First-principles data

Q: What does r2SCAN meta-GGA give for Nb_Ir in Ca4IrO6 (R-3c, rhombohedral) (substituted fraction x = 1/4)?
A: The unit-cell edge length a is 9.343 angstrom, the lattice parameter c is 11.21 angstrom, the ⟨dNN⟩ (dopant site, 6-fold coordination) is 1.992 angstrom and the per-atom volume change ΔV/V0 is 1.080 %.

Q: What does DFT (PBEsol) give for Si_Ge^0 in Sn2GeSi9 (Pmm2, orthorhombic) (48-atom host supercell, chemical potentials taken from the elemental phases)?
A: The energy of formation is -0.01 eV.

Task: estimate the DFT-LDA result for Al substituting for Si in CoPdSi (P4/nmm) (1 in 8).
Answer: density of electronic states g(E) within roughly 0.4 eV on either side of the Fermi level 0.932 states/eV per atom, DOS spin polarization near EF -27.82 %, total magnetization of the cell 2.939 μ_B and largest on-site spin moment 0.523 μ_B

Q: What does SevenNet-0 (machine-learned potential) give for ordered YAs0.2Sb0.8 (I4/mmm, tetragonal)?
A: The bulk modulus B0 is 62 GPa.